Calculated properties

With BLYP, we obtain for Ti substituting for Hf in HfCu4Zn in F-43m (1 in 4) a density of states within about 0.4 eV of the Fermi level of 0.372 states/eV per atom.

With OFR2, we obtain for a Ge_In center in InNi₄U in No. 216 (1 in 4) a density of states within about 0.4 eV of the Fermi level of 1.201 states/eV per atom and a largest spin moment on one atom of 1.086 μB.